First-principles data

Within PW6B95-D3(BJ)//ωB97X-D3(BJ), an intermediate of the gas-phase ligand exchange MoI4 + BCl3 → MoClI3 + BCl2I (triplet, with both the old and the new bonds) (remark: not checked against measurements) is found to have an enthalpy change from the free reactants at 298 K of 16.1 kJ/mol. A Zn atom (bonded to 4 O; 3.38 Å from the defect) at interstitial H (charge -1; as H on metal; nearest metals Ga at 1.6 Å, Zn at 2.9 Å, Zn at 3.1 Å, Ga at 3.2 Å and Zn at 3.4 Å) in amorphous oxide of Ga and Zn in the atomic ratio 1:2 was studied in DFT-r2SCAN (remark: such values missed their lab check; a learned potential made the glass; usually not the lowest form at this charge), where its ⁶⁷Zn quadrupolar coupling constant C_Q equals 12.4 MHz and its asymmetry parameter of the nuclear quadrupole interaction equals 0.33.